First-principles data

Crystal & Space group & System & Theory & Result \\
\hline
AlN & - & (Hf$_{\mathrm{Al}}$ + Zn$_{\mathrm{Al}}$) complex, spin-1/2 center with charge -1, near-Cs symmetry & DD-PBE0 on HSE06 geometries & net spin on all the Al atoms 0.36 electrons; net spin on all the Hf atoms 0.32 electrons; net spin on all the N atoms 0.32 electrons; net spin on all the Zn atoms 0.00 electrons \\
alpha-Al2O3 & R-3c & C on Al's site next to Mg on Al's site, charge +1, spin 1/2, about C1 symmetry & HSE & net spin on all the Al atoms -0.01 electrons; net spin on all the C atoms 0.00 electrons; net spin on all the Mg atoms 0.00 electrons; net spin on all the O atoms 1.01 electrons \\